DFT results

Dy2Se3 (Pnma, orthorhombic) / r2SCAN shifted to the HSE06 gap / n (E ∥ a, λ = 589 nm): 3.25 / refractive index for 589 nm light polarised parallel to the b-axis: 3.19 / real part of the refractive index for E ∥ c at 589 nm: 3.34
GdNi2O4 (Fd-3m, cubic) / r2SCAN+U / V/N: 11.9 Å3/atom